Cd3ZnSe4 (P-43m) by r2SCAN+rVV10 => smallest splitting between the lowest and next conduction bands near the conduction band minimum 2.15 eV, m*_e along the lightest axis 0.11 m_0, largest principal value of the conduction-band effective mass tensor 0.11 m_0, energy separation between the CBM and the opposite-spin conduction band edge 0.00 eV, vertical energy gap from the conduction band edge to the next band up 2.23 eV, smallest energy separation to the next band among states near the valence band maximum 0.00 eV
LiLa(CN2)2 (No. 11) by r2SCAN+rVV10 => smallest splitting between the lowest and next conduction bands near the conduction band minimum 0.10 eV, m*_e along the lightest axis 1.58 m_0, largest principal value of the conduction-band effective mass tensor 13.04 m_0, energy separation between the CBM and the opposite-spin conduction band edge 0.00 eV, vertical energy gap from the conduction band edge to the next band up 0.32 eV, smallest energy separation to the next band among states near the valence band maximum 0.13 eV